Computed values

1. ordered Hf0.5Zr0.5Se3 in Pm, 2D slab, 1L: PBE+D3(BJ) (remark: doubtful) CBM depth below vacuum 4.95 eV
2. ZrGeO4 in I41/a: WC (remark: doubtful: it includes the strain energy of another functional's geometry) E_form -2.65 eV per atom